1. barium zirconium nitride (BaZrN2) (P4/nmm, no. 129), substitutional niobium impurity at the zirconium site (NbZr): r2SCAN with HSE06 band edges (remark: further charges may be stable) (+1/0) thermodynamic transition level above the valence band edge 2.06 eV, (+1/0) thermodynamic transition level below the conduction band edge 0.00 eV
2. La3Zn3Si (Imm2): r²SCAN silicon electric field gradient (Vzz) -1.74 ×10²¹ V/m², EFG asymmetry parameter η at the Si site 0.18
3. Sr3WO6 (P21/c), Nb on W's site, in the growth that favours it most: r2SCAN with HSE06 band edges (remark: further charges may be stable) formation energy (charge -1, Fermi level at VBM) 2.37 eV
4. Ba4Sb6O19 (I23), Cl on O's site, site 2a at 0 0 0: r2SCAN with HSE06 band edges (remark: further charges may be stable) (+1/0) thermodynamic transition level above the valence band edge 2.73 eV
5. Ir-Mo-Al compound Ir2MoAl (P4/mmm, no. 123), 193Ir Mössbauer parameters: r²SCAN quadrupole splitting ΔEQ of Ir 1.82 mm/s, iridium electric field gradient (Vzz) 11.8 ×10²¹ V/m², EFG asymmetry parameter η at the Ir site 0.00
6. cesium neodymium bismuth selenide (Cs3Nd2BiSe6) (C2/m, no. 12): HSE (remark: 4f levels left out) computed Eg (with SOC) 2.68 eV, computed direct band gap with SOC 2.73 eV
7. cesium thallium telluride (Cs6TlTe4) (P6_3mc, no. 186): r2SCAN+rVV10 net magnetization 0.00 μB per atom
8. Zn5Te4Se (P3m1, no. 156): HSE06 + spin-orbit coupling undoped electrical conductivity over relaxation time along the c axis at 600 K 2e-06 ×10¹⁸ per Ω m s, undoped electrical conductivity over relaxation time along the c axis at 900 K 0.00013 ×10¹⁸ per Ω m s
9. niobium iron boride (NbFe2B2) (I4/mmm, no. 139): r2SCAN + spin-orbit coupling Nb orbital magnetic moment (spin quantization axis along a) -0.006 Bohr magnetons, Fe orbital magnetic moment (spin quantization axis along a) 0.045 Bohr magnetons
10. Ba2PtGe (P21/m): r²SCAN platinum electric field gradient (Vzz) -47.8 ×10²¹ V/m², EFG asymmetry parameter η at the Pt site 0.11, EFG asymmetry parameter η at the Ge site 0.08
11. interface between LaS and Si(111): r²SCAN γ_int 0.86 J/m²
12. Mn-Au compound MnAu2 (I4/mmm, no. 139): r²SCAN gold electric field gradient (Vzz) -13.7 ×10²¹ V/m², EFG asymmetry parameter η at the Au site 0.00